Computed values

Crystal & Space group & Theory & Result \\
\hline
YAgSi (yttrium silver silicide) & P6$_{3}$mc & PBEsol & density ρ 6.295 g/cm³; mean nearest-neighbor separation 2.695 Å; lattice constant a 4.368 Å; lattice constant c 7.178 Å; average Si-site bond length (10 nearest neighbors) 2.943 Å \\
Hf$_{3}$NbCN$_{3}$ & I4mm & r2SCAN & density ρ 12.19 g/cm³; mean nearest-neighbor separation 2.226 Å; lattice constant a 4.522 Å; lattice constant c 9.094 Å; average Nb-site bond length (6 nearest neighbors) 2.281 Å \\